ωB97X-D3(BJ) predicts that gaseous AuBr⁺ (doublet, cation of: gold monobromide) has a Hirshfeld charge on the Au atom of 0.64 e, a Hirshfeld charge on the Br atom of 0.36 e, a Hirshfeld spin population on the Au atom of 0.13 and a Hirshfeld spin population on the Br atom of 0.87. ωB97X-D3(BJ) predicts that gaseous AuMe2⁻ (singlet, anion of: dimethylgold) has a Hirshfeld charge on the Au atom of -0.06 e and a Hirshfeld charge on each methyl ligand of -0.47 e. ωB97X-D3(BJ) predicts that gaseous AuCl(CO)⁻ (doublet, anion of: carbonylchlorogold) has a Hirshfeld charge on the Au atom of 0.01 e, a Hirshfeld charge on the Cl atom of -0.53 e, a Hirshfeld charge on the carbonyl ligand of -0.48 e, a Hirshfeld spin population on the Au atom of 0.21, a Hirshfeld spin population on the Cl atom of 0.05 and a Hirshfeld spin population on the carbonyl ligand of 0.74. ωB97X-D3(BJ) predicts that gaseous Au(CO)⁺ (singlet, cation of: carbonylgold) has a Hirshfeld charge on the Au atom of 0.72 e and a Hirshfeld charge on the carbonyl ligand of 0.28 e. ωB97X-D3(BJ) gives gaseous AuBr3⁻ (doublet, anion of: gold tribromide) a Hirshfeld charge on the Au atom of 0.22 e, a least positive Hirshfeld charge on one Br atom of -0.43 e, a most positive Hirshfeld charge on one Br atom of -0.37 e, a Hirshfeld spin population on the Au atom of 0.42, a lowest Hirshfeld spin population on one Br atom of 0.10 and a highest Hirshfeld spin population on one Br atom of 0.37. ωB97X-D3(BJ) gives gaseous AuBr3⁺ (doublet, rearranged, cation of: gold tribromide) a Hirshfeld charge on the Au atom of 0.33 e, a least positive Hirshfeld charge on one Br atom of 0.17 e, a most positive Hirshfeld charge on one Br atom of 0.28 e, a Hirshfeld spin population on the Au atom of 0.16, a lowest Hirshfeld spin population on one Br atom of 0.00 and a highest Hirshfeld spin population on one Br atom of 0.82. ωB97X-D3(BJ) gives gaseous AuF⁻ (doublet, anion of: gold monofluoride) a Hirshfeld charge on the Au atom of -0.46 e, a Hirshfeld charge on the F atom of -0.54 e, a Hirshfeld spin population on the Au atom of 0.87 and a Hirshfeld spin population on the F atom of 0.13. ωB97X-D3(BJ) gives gaseous Au(OH)⁻ (doublet, anion of: hydroxogold) a Hirshfeld charge on the Au atom of -0.51 e, a Hirshfeld charge on the hydroxo ligand of -0.50 e, a Hirshfeld spin population on the Au atom of 0.82 and a Hirshfeld spin population on the hydroxo ligand of 0.18. ωB97X-D3(BJ) gives gaseous Au(C2H4)⁺ (singlet, cation of: (ethylene)gold) a Hirshfeld charge on the Au atom of 0.65 e and a Hirshfeld charge on the ethylene ligand of 0.35 e. ωB97X-D3(BJ) gives gaseous AuMe(PF3)⁻ (doublet, anion of: methyl(trifluorophosphine)gold) a Hirshfeld charge on the Au atom of 0.03 e, a Hirshfeld charge on the methyl ligand of -0.38 e, a Hirshfeld charge on the trifluorophosphine ligand of -0.65 e, a Hirshfeld spin population on the Au atom of 0.07, a Hirshfeld spin population on the methyl ligand of 0.03 and a Hirshfeld spin population on the trifluorophosphine ligand of 0.90. ωB97X-D3(BJ) gives gaseous AuCl(PF3) (name: chloro(trifluorophosphine)gold) a Hirshfeld charge on the Au atom of 0.21 e, a Hirshfeld charge on the Cl atom of -0.36 e and a Hirshfeld charge on the trifluorophosphine ligand of 0.15 e.